Calculated properties

Task: estimate the r2SCAN+rVV10 result for the band of the Si-H stretch of SiH2 bonded to N and O (the higher in wavenumber of 2 such; one mode per cell) at the reacting site before the step O-H* + O-SiH2(NHtBu)* → (O)2SiH2* + tBuNH2 (earlier: SiH2(NHtBu)2 binds at O-H and loses NHtBu as tBuNH2) on amorphous InGaZnO4 with 6.9 OH per nm² (1.2 nm² cell) (remark: such values missed their lab check in r2SCAN+rVV10; one small patch, and a learned potential made the glass).
Answer: harm. freq. 2243 1/cm, Morse-estimated fundamental ν01 2167 1/cm and harmonic band position after H → D exchange 1614 1/cm

Q: What does r2SCAN meta-GGA give for As on Ga's site next to Zn on Ga's site in zinc-blende GaAs (space group F-43m) (charge -1)?
A: The Bader partial charge q on one arsenic atom lying 1.4 Å from the defect center is -0.53 e, the Bader partial charge q on one arsenic atom lying 2.0 Å from the defect center is 0.21 e, the average Bader charge of 2 As atoms 3.2 Å from the defect center (lower-valued of 2 types at that distance) is -0.67 e, the q_Bader(As) at 3.2 Å from the defect centre (mean of 2 atoms, higher-valued of 2 distinct sets there) is -0.57 e, the mean Bader charge per atom for 2 Ga atoms lying 3.5 Å from the defect center is 0.66 e and the Bader partial charge q on one arsenic atom lying 4.3 Å from the defect center is -0.67 e.

Task: estimate the HSE06 hybrid DFT result for Sn on Hf's site next to Ti on Hf's site in monoclinic HfO2 (space group P21/c) (charge -1, spin 1/2, about C1 symmetry, nucleus: Sn with 6 O at 2.02 to 2.20 Å, part of the defect, 3.18 Å from the atom with the most spin) (remark: the isotropic part lacks core polarization).
Answer: smallest-magnitude ¹¹⁹Sn A-tensor principal component -258 MHz, ¹¹⁹Sn HFC tensor principal value (second largest in magnitude) -259 MHz and A(¹¹⁹Sn) principal value (largest in magnitude) -264 MHz

Q: What does r2SCAN on HSE06 geometries give for Hf on Al's site next to Zr on Al's site in α-Al2O3 (space group R-3c) (charge -1, spin 1/2, about C1 symmetry, nucleus: Zr with 6 O at 2.08 to 2.23 Å, part of the defect and with the most spin) (remark: hardly checked against measurements for such a metal; much of the isotropic part may be the PAW potential's error; the isotropic part is numerically unsure by about 3 MHz; the orbital term is left out, and may be large; the isotropic part lacks core polarization; in a test radical the isotropic part was over 25% off the all-electron value)?
A: The ⁹¹Zr Fermi contact term A_iso is 7.86 MHz.

Q: What does r2SCAN meta-GGA give for an O atom (bonded to 3 In; 3.27 Å from the defect) (the higher in coupling of 2 such) at interstitial H (charge -1; as a hydroxyl; nearest metals In at 2.7 Å, In at 2.8 Å, In at 2.9 Å, In at 3.2 Å and In at 3.7 Å) in In2O3 in the amorphous state (remark: such values missed their lab check; a learned potential made the glass; metals trap two of the electrons, and in HSE06 such forms are almost never as stable as charge +1)?
A: The oxygen-17 quadrupolar coupling C_Q is 6.24 MHz and the asymmetry parameter of the nuclear quadrupole interaction is 0.13.

Task: estimate the r2SCAN+rVV10 result for the band of the C-H stretch of CH bonded to two C and Ru (the higher in wavenumber of 2 such; 5 modes per cell) at the reacting site after the step RuCp2 → Ru(C5H5)* + C5H5* on pristine Ru(0001) (in-plane cell area of 1.0 nm²) (remark: the product may have lower forms).
Answer: average bond length for the stretching mode 1.080 Å and Cartesian force constant of the bonded pair projected onto the bond axis 34.0 eV/Å²

Task: estimate the TASK on r2SCAN geometries result for ZnTe:I (F-43m, [I] = 1.1×10²¹ cm⁻³, 6.25% of the Te sublattice) (periodically repeated neutral impurity, at the pure host's r2SCAN+rVV10 lattice constants, SOC not included) (remark: not checked against measurements).
Answer: ratio of free-electron concentration to dopant concentration 1

Task: estimate the optB88-vdW//rev-vdW-DF2 result for the reaction Rh(EtCp)(chd)* → Rh(cyclo[C(CHCH3)CHCHCHCH])(chd)* + H* on Rh(111) precovered with 7.6 O per nm² (1.57 nm² cell, chd: 1,3-cyclohexadiene) (remark: the same calculation in rev-vdW-DF2 missed its lab check on clean surfaces' barriers; the layer rearranges into a lower form than its reference; includes a transfer of charge that depends on the cell, and is probably overstated; the layer has a lower arrangement that the search missed; the barrier may be too high, as the path starts above the reactants' lowest state; counts from the reactant's rearranged layer; the top may be too high, as its layer is in a higher form than the reactant's; the search may have missed a lower arrangement of the layer).
Answer: reaction barrier measured from the adsorbed reactant 0.99 eV

Q: What does a mean-field microkinetic model on optB88-vdW//rev-vdW-DF2 (worse than guessing on published processes) give for thermal ALD of Ti5Si3 on Si/Ti-terminated Ti5Si3(0001) from Ti(N(CH3)2)4, then SiH4 (doses: 10 Pa for 2 s then 100 Pa for 10 s, with 5 s purges) (remark: this model missed its lab check; the model has no sink for the precursor's carbon, so any that stays limits growth; no growth of Ti5Si3, with solid Ti2N favoured; that may be false, as this functional puts deposition too far uphill)?
A: The net Si deposition per ALD cycle at 100 °C is 0.00 atoms/nm² and the net Ti deposition per ALD cycle at 100 °C is 0.00 atoms/nm².

Task: estimate the ωB97M-V/SMD//B3LYP-D4 with no outer waters result for [Sn(C6H4O2)(OH)]- in aqueous media (distorted trigonal pyramidal, singlet, ligand bound by 2 phenolic O; ligand, in any protonation state: catecholate).
Answer: intrinsic atomic orbital partial charge on tin 1.03 e, IAO charge on the catecholate ligand -1.39 e, hydroxo ligand charge q(OH) from IAO population analysis -0.65 e and most positive IAO partial charge among the hydrogen atoms 0.373 e

Q: What does transition-state theory with Eckart tunneling on ωB97M-V//ωB97X-D3(BJ) give for the bimolecular gas-phase insertion step GeH2 + NbF5 → Nb(GeH2F)F4 (remark: this method missed its lab check on rates; in ωB97M-V at 300 °C it's limited by collisions, so only an upper bound; overstated, as the saddle lies below the reactants; may be far slower at low pressure)?
A: The log10 of the per-collision reaction probability at 100 °C in the high-pressure limit is 0.0, the log10 of the per-collision reaction probability at 200 °C in the high-pressure limit is 0.0, the log10 of the per-collision reaction probability at 300 °C in the high-pressure limit is 0.0 and the log10 of the per-collision reaction probability at 400 °C in the high-pressure limit is -0.2.

Q: What does HSE06 hybrid DFT give for the Au_Si-Fe_i complex in c-silicon (charge -1, spin 2, about Cs symmetry, nucleus: Si with 4 Si at 2.33 to 2.43 Å and 1 Fe at 2.41 Å, 2.41 Å from the atom with the most spin, mean of 2 alike) (remark: the ground state is unsure; the isotropic part lacks core polarization)?
A: The eigenvalue of A(²⁹Si) closest to zero is 2.32 MHz, the ²⁹Si principal hyperfine coupling constant (intermediate in magnitude) is 3.64 MHz and the silicon-29 hyperfine interaction along the principal axis of strongest coupling is 7.05 MHz.

Q: What does PBEsol ΔSCF on r2SCAN+rVV10 geometries give for a C atom (in C6H18N3Ti; bonded to 3 H and N; one of 6 alike) of reacted Ti(NMe2)4 (split into C6H18N3Ti (on N and Si) and C2H6N (on Si)) on bare β-Si3N4(0001) (coverage 0.67 per nm²) (remark: its lab check passed, but had no case like this; the surface is metastable, as it has a lower form; other products may be lower)?
A: The C 1s BE (vs. E_vac of the adsorbate-free surface, one-point calibration to experiment) is 291.07 eV.

Q: What does r2SCAN meta-GGA give for three-coordinated Si defect (2 × Si, 1 × O neighbors) near the interface of Si(001) with SiO2 (1.2 Å into the Si from interface 1, total charge 0, reaction: Si-H + HCl → Si-Cl + H2) (remark: one path at one site in one model; the reactants have a lower arrangement; not checked against measurements)?
A: The ΔEIS relative to a lone neutral passivated DB and HCl gas is 0.53 eV.

Task: estimate the harmonic transition-state theory on RPBE//rev-vdW-DF2 result for the Cl dissociation step Mo((CH3)3CN)2Cl2* → Mo((CH3)3CN)2Cl* + Cl* on molybdenum(110) at an O precoverage of 11.4 nm⁻² (in-plane cell area 1.75 nm²) (remark: the layer rearranges into a higher form than its reference, and a lower one may exist; it may split as it lands; the layer has a lower arrangement that the search missed; the barrier may be too high, as the path starts above the reactants' lowest state; may be too fast, as any rise to the separated fragments isn't counted; the reactant is unbound in this method, so this means little).
Answer: log10 of the forward rate constant in s⁻¹ at 200 °C 9.5, log10 of the forward rate constant in s⁻¹ at 300 °C 10.3 and log10 of the forward rate constant in s⁻¹ at 400 °C 10.9

Q: What does PBEsol (partly with r2SCAN force constants) + T-matrix and Boltzmann transport give for As on O's site in alpha-Ga2O3 (space group R-3c) (charge +5, As relaxed off the site, like an interstitial beside a vacancy, no free-carrier scattering, 1e20 defects/cm³, averaged over directions) (remark: the same calculation in r2SCAN missed its lab check on dopants that give free carriers; the defect's scattering is probably a little low)?
A: The κ_lat at 300 K with boundary scattering (L = 20 nm) is 4.13 W/m·K, the κ_lat at 300 K with boundary scattering (L = 100 nm) is 5.33 W/m·K and the κ_lat at 300 K with boundary scattering (L = 1000 nm) is 6.90 W/m·K.